cubic LuN (lutetium(III) nitride) (No. 225)
functional: DFT (PBEsol)
bulk elastic modulus: 196 GPa

Fe5Ni3 (Cmmm), -2.4% biaxial strain in the (100) plane
functional: optB88-vdW
magnetic moment per atom: 1.16 Bohr magnetons per atom
experimental value: unstrained Fe0.625Ni0.375 (alloy): saturation moment per atom = 1.914 μB (2 K, mean moment, mainly fcc)

CsNaF2 (R-3m)
functional: SevenNet-0 (machine-learned potential)
c<sub>44</sub>: 13.81 GPa
Poisson's ratio from the Hill-averaged bulk and shear moduli: 0.335
longitudinal wave speed c<sub>L</sub> in a polycrystal: 3.119 km s⁻¹
speed of sound (shear waves, polycrystal): 1.554 km s⁻¹
Debye temperature (elastic): 190.8 K

rhombohedral WMoSiN (No. 160), at 1.5 GPa
functional: DFT (PBEsol)
computed band gap: 0.00 eV

orthorhombic BAlNSb (No. 25)
functional: DFT (PBEsol)
cell parameter a: 2.757 Å
length of lattice vector b: 3.779 Å
cell length c: 5.553 Å
mass density: 4.983 g/cm^3
mean NN distance: 1.887 Å
shortest N–X distance (X in the first shell): 1.562 Å

hexagonal ordered W<sub>0.5</sub>Mo<sub>0.5</sub>Co<sub>3</sub> (No. 187), +2% uniaxial strain along [11-20]
functional: RPBE
electronic density of states near the Fermi level (within about 0.2 eV): 0.764 states/eV per atom
spin polarization near the Fermi level: -12.05 %
maximum site-projected spin moment: 0.366 Bohr magnetons

NiO (R-3m)
functional: PBE+rVV10L+U
maximum site-projected spin moment: 1.739 Bohr magnetons
experimental value: ordered moment = 2 μB (rhombohedral, for Ni, neutron diffraction)

tetragonal GaPO<sub>4</sub> (gallium(III) phosphate) (No. 82)
functional: PET-OMAD-S (machine-learned potential)
bulk elastic modulus: 25 GPa

trigonal VSn<sub>2</sub>S<sub>3</sub>Se<sub>3</sub> (No. 156)
functional: PBE+D3(BJ)
mean atomic volume: 22.0 Å3/atom

cubic trilithium bismuthide (No. 225), -2.25% uniaxial strain along [111]
functional: PBE+D3(BJ)
remark: doubtful: the gap is so narrow that the bands may be inverted
CBM effective mass: 0.34 mₑ

HfSi5C6 (P3m1)
functional: GFN1-xTB (tight binding)
computed band gap: 1.14 eV

rhombohedral RuCo<sub>3</sub>Si<sub>8</sub> (No. 166), at 8 GPa
functional: DFT (r2SCAN)
ΔV/V: -3.691 %

hexagonal AlVN<sub>2</sub>H (No. 187)
functional: DFT (PBEsol)
mean atomic volume: 8.8 Å3/atom

tetragonal ordered Sn<sub>0.5</sub>Ge<sub>0.5</sub>O (No. 129), +3% uniaxial strain along [110]
functional: optB88-vdW
strain energy per atom: 7.531 meV/atom
tension-positive uniaxial stress: 4.805 GPa

GaB3SbAs3 (R3m), Cm order with 50% unlike pairs
functional: DFT (PBE)
computed band gap: 0.15 eV

tetragonal FeRu (No. 123), -0.5% uniaxial strain along [100]
functional: PBE+D2
remark: doubtful
electronic density of states near the Fermi level (within about 0.2 eV): 1.336 states/eV per atom
mean Fermi velocity ⟨v<sub>F</sub>⟩: 4.474 10⁵ m/s
strain energy per atom: 0.475 meV/atom
tension-positive uniaxial stress: -2.529 GPa

cubic ordered Sn<sub>0.5</sub>Ge<sub>0.5</sub>O<sub>2</sub> (No. 216), on the lattice of TiGeO4
functional: DFT (r2SCAN)
computed min. direct gap: 3.703 eV

cubic potassium metaniobate
functional: DFT (PBEsol)
mass density: 4.719 g/cm^3
mean NN distance: 2.158 Å
cell parameter a: 3.986 Å
d<sub>min</sub>(Nb–any atom): 1.993 Å
experimental value: density = 4.634 g/cm³ (cubic perovskite, calculated from crystal structure), a = 4.021 Å (cubic perovskite, high-temperature cubic phase)

ZrTi2N3 (Immm), +1% biaxial strain in the (010) plane
functional: DFT (PBE)
first-shell Zr bond distance (max.): 2.259 Å
out-of-plane strain ε<sub>⊥</sub> for the (010) orientation: -0.433 %

hexagonal Ru<sub>3</sub>Ge<sub>2</sub> (No. 187)
functional: PET-OMat-S (machine-learned potential)
lowest zone-centre optic mode frequency (negative when imaginary): -104.7 cm-1

rhombohedral AuAlO<sub>2</sub> (No. 166)
functional: revPBE+D3(BJ)
ΔH<sub>f</sub>: -1.57 eV/atom

trigonal Al<sub>2</sub>CS (No. 156)
functional: DFT (PBEsol)
remark: doubtful
mean NN distance: 2.034 Å
cell parameter a: 3.431 Å
first-shell ⟨d⟩ at the Al site: 1.985 Å

tetragonal MoTi<sub>3</sub>Nb<sub>2</sub>N<sub>6</sub> (No. 123)
functional: DFT (r2SCAN)
electronic density of states near the Fermi level (within about 0.4 eV): 0.501 states/eV per atom

tetragonal Sr<sub>2</sub>AsH (No. 123), -2% biaxial strain in the (001) plane
functional: DFT (PBE)
mean atomic volume: 25.8 Å3/atom